We ran r2SCAN on Y5P4O [I4] and found that its elastic stiffness C16 is -4.6 GPa.
When Rh2Pt8Zn [C2/m] is calculated with r2SCAN, the elastic stiffness C46 is 0.7 GPa.
We ran r2SCAN on Pd2Al5 [C2/c] and found that its elastic stiffness C11 is 205 GPa, its elastic stiffness C12 is 67.7 GPa, its elastic stiffness C13 is 98.7 GPa, its elastic stiffness C22 is 215 GPa, its elastic stiffness C23 is 79.5 GPa and its elastic stiffness C33 is 206 GPa.
When Ca3LaZn8 [R3m] is calculated with r2SCAN, the elastic stiffness C11 is 103 GPa, the elastic stiffness C12 is 33.9 GPa, the elastic stiffness C13 is 30.1 GPa, the elastic stiffness C33 is 104 GPa, the elastic stiffness C44 is 32.6 GPa and the elastic stiffness C14 is -4.3 GPa.